Within r2SCAN+rVV10, the reaction O-HfI3* + H2S → O-HfI2(SH)* + HI (co-reactant's ligand exchange; following O-H* + HfI4 → O-HfI3* + HI; the grafted Hf is bonded to one O and one OH of the surface) on α-cristobalite SiO2(101) with 4.9 single Si-OH groups per nm² (1.63 nm² cell) is found to have a Hf-S bond length of the newly formed bond in the product of 2.46 angstrom.